Q: What does PET-OMat-S (machine-learned potential) give for ZrTa3Si3Ge in Pm, no. 6?
A: The V/N is 16.3 Å^3/atom.

Task: estimate the r2SCAN result for LaNiRhSn2 in P4/nmm, no. 129 ((001) plane strained biaxially by -4.5%).
Answer: V/N 20.1 Å^3/atom

Task: estimate the rev-vdW-DF2 result for InGeS3 in C2/m.
Answer: V/N 22.8 Å^3/atom

Task: estimate the HSE06 result for Sr2ZrNi3Sb4 in P-4m2, no. 115.
Answer: V/N 22.4 Å^3/atom

Task: estimate the PET-OMat-S (machine-learned potential) result for YPd4Cu2Si in R-3m (+0.75% biaxial strain in the (0001) plane).
Answer: V/N 15.6 Å^3/atom

Q: What does PET-OMat-S (machine-learned potential) give for YCoF6 in R-3?
A: The V/N is 15.0 Å^3/atom.

Task: estimate the PBEsol result for Hf3C2N in P-3m1, no. 164.
Answer: V/N 11.9 Å^3/atom

Task: estimate the r2SCAN result for Rh2ZnAuBi8 in I4/mmm, no. 139.
Answer: V/N 26.7 Å^3/atom

Task: estimate the MACE-MPA-0 (machine-learned potential) result for Zr3W2 in I4/mmm, no. 139 (+1.6% uniaxial strain parallel to [001]).
Answer: V/N 20.1 Å^3/atom

Q: What does r2SCAN give for Al3B2Sb5 in I-4m2, no. 119 ((001) plane strained biaxially by -4.5%)?
A: The V/N is 23.3 Å^3/atom.

Task: estimate the LDA result for VWIn in P3m1, no. 156.
Answer: V/N 15.8 Å^3/atom

Q: What does HSE06 give for Pd7Pb in Fm-3m?
A: The V/N is 15.8 Å^3/atom.